Computed values

AsH₂NaO₄ [P2₁/c] by r2SCAN+rVV10 => ΔHf -1.4 eV atom⁻¹
Lu3MgH6 [P-3m1] by r2SCAN meta-GGA => volume per atom 12 Å^3/atom
GeLi₃ [Fm-3m] by r2SCAN meta-GGA => calculated electronic band gap 0.0 eV
Tl2Bi5O12 [P-1] by r2SCAN meta-GGA => ΔHf -1.0 eV atom⁻¹